When a single Mo adatom on the Ta_0.75Si_0.25 top layer of Ta(110) is calculated with r2SCAN+rVV10 (remark: not checked against measurements; a lower route may have been missed; the adatom is metastable, as it's lower once it enters or rearranges the surface; it may sink or react before it hops; the added element's arrangement is assumed), the barrier for exchange with a surface atom is 0.905 eV.

We ran RPBE on a single W adatom on the Al_0.75Ru_0.25 top layer of Al(111) (remark: not checked against measurements; the search for paths was incomplete; a lower route may have been missed; a lower site may have been missed; the adatom is metastable, as it's lower once it enters or rearranges the surface; a saddle lies slightly off the traced path; the adatom is partly embedded, or the surface buckles under it; probably depends on the cell's size; functionals disagree on its spin; the added element's arrangement is assumed) and found that its barrier for exchange with a surface atom is 0.097 eV.